According to RPBE on rescaled rev-vdW-DF2 geometries, a layer of atomic oxygen on the (10-10) surface of ruthenium (10.1 O atoms per nm²) (remark: the same calculation in rev-vdW-DF2 missed its lab check on pure metals) has a reaction energy per O atom for H2O(g) → O* + H2(g), negative if exothermic of 0.21 eV.
At the RPBE on rescaled rev-vdW-DF2 geometries level, an atomic O overlayer on TaSi2(10-12) with Si termination (9.8 O atoms per nm²) (remark: the same calculation in rev-vdW-DF2 missed its lab check on pure metals; metastable, as a structure with one of the layer's atoms under the surface lies lower) shows a reaction energy per O atom for H2O(g) → O* + H2(g), negative if exothermic of -1.04 eV.
At the rev-vdW-DF2 level, an atomic O overlayer on ScSi(010) with Sc termination (axes c < a < b, 5.2 O atoms/nm²) (remark: this method missed its lab check on pure metals) shows a reaction energy per O atom for H2O(g) → O* + H2(g), negative if exothermic of -1.69 eV.